DFT results

We ran B3LYP-D4/C-PCM with no outer waters on the [MoO2(C2H4NO2)(C2H5NO2)(OH)] species in an aqueous medium (distorted octahedral, singlet, ligand bound by 1 amine N and 2 carboxyl O, protonated at amine N; ligand, in any protonation state: glycinate) and found that its internuclear distance between the most positively charged H and the N bonded to it is 1.029 angstrom, its zero-point vibrational energy is 456.8 kJ/mol and its CN(Mo) is 6.
When the gas-phase reaction VCl3(OiPr) → VCl3 + OiPr is calculated with a collision-limit estimate on CCSD(T)//PBE0-D3(BJ) (remark: not checked against measurements; the program warned about an electronic state), the log₁₀ of the upper-bound high-pressure-limit rate coefficient in s⁻¹ at 200 °C is -20.8, the log₁₀ of the upper-bound high-pressure-limit rate coefficient in s⁻¹ at 300 °C is -13.8 and the log₁₀ of the upper-bound high-pressure-limit rate coefficient in s⁻¹ at 400 °C is -8.8.
When Ge2H6 adsorbed on amorphous Si3N4 with 4.3 NH2 and 4.3 NH per 100 Å² of surface (1.16 nm² supercell, gas pressure 10 Pa) is calculated with transition-state theory on optB88-vdW//r²SCAN+rVV10 (remark: not checked against measurements; one patch of a glass that a learned potential made; the slab has a lower form), the common logarithm of the fraction of sites occupied by the intact molecule at equilibrium at 250 °C, disregarding reactions is -7.5.
When an O atom (bonded to 1 In and 3 Zn; 3.33 Å from the defect) at an O vacancy (charge 0; the missing O was bonded to 2 In, 1 Ga and 1 Zn; nearest metals Ga at 1.6 Å, In at 1.8 Å, Zn at 2.3 Å, In at 2.7 Å and In at 3.5 Å) in non-crystalline In–Ga–Zn oxide with [In]:[Ga]:[Zn] = 5:1:6 is calculated with r2SCAN meta-GGA (remark: such values missed their lab check; a learned potential made the glass), the ¹⁷O C_Q is 2.37 MHz and the EFG tensor asymmetry is 0.86.